Simulation summary

Crystal	Space group	observed	Method	Remark	Result
Li2EuIn2Ge2	R-3m, No. 166	-	r2SCAN+rVV10	the magnetic order is undecided	maximum local magnetic moment 6.87 Bohr magnetons; magnetization 0.00 T; absolute value of the spin polarization at EF 0.0 %; ferromagnetic stabilization energy relative to the lowest competing magnetic order -4 meV per magnetic atom
Li5Mn3F12	P1, No. 1	-	r2SCAN+U	-	maximum local magnetic moment 4.20 Bohr magnetons; magnetization 0.00 T; ferromagnetic stabilization energy relative to the lowest competing magnetic order -6 meV per magnetic atom
Fe3Co2	R-3m, No. 166	Co0.4Fe0.6 (alloy): saturation magnetisation = 2.43 T (film, electrodeposited with boron reducer, annealed at 200 C)	DFT-r2SCAN	-	maximum local magnetic moment 3.05 Bohr magnetons; magnetization 2.44 T; absolute value of the spin polarization at EF 48 %; ferromagnetic stabilization energy relative to the lowest competing magnetic order 163 meV per magnetic atom
Sc6Hg2B	P-3m1	-	DFT-r2SCAN	-	maximum local magnetic moment 0.06 Bohr magnetons; magnetization 0.04 T; absolute value of the spin polarization at EF 23 %; ferromagnetic stabilization energy relative to the lowest competing magnetic order 2 meV per magnetic atom
Cs2NiPdF6	P-3m1, No. 164	-	r2SCAN+U	-	maximum local magnetic moment 1.75 Bohr magnetons; magnetization 0.00 T; ferromagnetic stabilization energy relative to the lowest competing magnetic order -101 meV per magnetic atom
Eu2PCl	R-3m, No. 166	-	r2SCAN+rVV10	-	maximum local magnetic moment 6.78 Bohr magnetons; magnetization 1.54 T; absolute value of the spin polarization at EF 91 %; ferromagnetic stabilization energy relative to the lowest competing magnetic order 20 meV per magnetic atom
MgMnCoNi	F-43m, No. 216	-	DFT-r2SCAN	-	maximum local magnetic moment 3.38 Bohr magnetons; magnetization 1.09 T; absolute value of the spin polarization at EF 30 %; ferromagnetic stabilization energy relative to the lowest competing magnetic order 36 meV per magnetic atom
Rb2FeI4	P21, No. 4	-	r2SCAN+U+rVV10	-	maximum local magnetic moment 3.58 Bohr magnetons; magnetization 0.00 T; ferromagnetic stabilization energy relative to the lowest competing magnetic order -1 meV per magnetic atom
Na2CuGaF7	Imma	-	DFT-r2SCAN	-	maximum local magnetic moment 0.77 Bohr magnetons; magnetization 0.00 T; ferromagnetic stabilization energy relative to the lowest competing magnetic order -28 meV per magnetic atom
Zr2AuAl3	R-3m, No. 166	-	DFT-r2SCAN	-	maximum local magnetic moment 0.26 Bohr magnetons; magnetization 0.08 T; absolute value of the spin polarization at EF 2 %; ferromagnetic stabilization energy relative to the lowest competing magnetic order 2 meV per magnetic atom
Zn3Mn5O8	C2, No. 5	-	DFT-PBE	-	maximum local magnetic moment 3.76 Bohr magnetons; magnetization 0.29 T; absolute value of the spin polarization at EF 83 %; ferromagnetic stabilization energy relative to the lowest competing magnetic order -254 meV per magnetic atom
Hg1212 (Hg1212)	-	-	DFT-r2SCAN	-	maximum local magnetic moment 0.47 Bohr magnetons; magnetization 0.00 T; ferromagnetic stabilization energy relative to the lowest competing magnetic order -42 meV per magnetic atom
Fe4Pt3Au	P4/mmm, No. 123	-	DFT-PBE	-	maximum local magnetic moment 2.98 Bohr magnetons; magnetization 1.33 T; absolute value of the spin polarization at EF 41 %; ferromagnetic stabilization energy relative to the lowest competing magnetic order 17 meV per magnetic atom
Ti2Ni3Ga	P-3m1, No. 164	-	DFT-r2SCAN	-	maximum local magnetic moment 0.61 Bohr magnetons; magnetization 0.15 T; absolute value of the spin polarization at EF 18 %; ferromagnetic stabilization energy relative to the lowest competing magnetic order 18 meV per magnetic atom
Sr2NiN2	I4/mmm, No. 139	-	DFT-r2SCAN	-	maximum local magnetic moment 1.06 Bohr magnetons; magnetization 0.00 T
Cs2NiO2	I4/mmm	-	DFT-r2SCAN	-	maximum local magnetic moment 1.27 Bohr magnetons; magnetization 0.00 T
Li2CoF5	C2/c, No. 15	-	r2SCAN+U	-	maximum local magnetic moment 3.11 Bohr magnetons; magnetization 0.00 T; ferromagnetic stabilization energy relative to the lowest competing magnetic order -8 meV per magnetic atom
MnS4	P1, No. 1	-	DFT-PBE	-	maximum local magnetic moment 2.57 Bohr magnetons; magnetization 0.00 T; ferromagnetic stabilization energy relative to the lowest competing magnetic order -18 meV per magnetic atom
Fe(OH)3·H2O	P1	-	r2SCAN+U+rVV10	-	maximum local magnetic moment 4.01 Bohr magnetons; magnetization 0.00 T; ferromagnetic stabilization energy relative to the lowest competing magnetic order -102 meV per magnetic atom
EuSiF6	R-3, No. 148	-	DFT-r2SCAN	the magnetic order is undecided	maximum local magnetic moment 6.80 Bohr magnetons; magnetization 0.75 T; ferromagnetic stabilization energy relative to the lowest competing magnetic order 0.0 meV per magnetic atom
cobalt(II) metasilicate	C2/c, No. 15	-	r2SCAN+U	-	maximum local magnetic moment 2.64 Bohr magnetons; magnetization 0.00 T; ferromagnetic stabilization energy relative to the lowest competing magnetic order -1 meV per magnetic atom
Mn2OF3	C2/m	-	r2SCAN+rVV10	-	maximum local magnetic moment 3.87 Bohr magnetons; magnetization 0.00 T; ferromagnetic stabilization energy relative to the lowest competing magnetic order -29.3 meV per magnetic atom
YFe2O4	P21/m	-	r2SCAN+U	-	maximum local magnetic moment 3.82 Bohr magnetons; magnetization 0.00 T; ferromagnetic stabilization energy relative to the lowest competing magnetic order -61 meV per magnetic atom
Cr2ZrWO8	P2, No. 3	-	DFT-r2SCAN	-	maximum local magnetic moment 2.36 Bohr magnetons; magnetization 0.00 T; ferromagnetic stabilization energy relative to the lowest competing magnetic order -3 meV per magnetic atom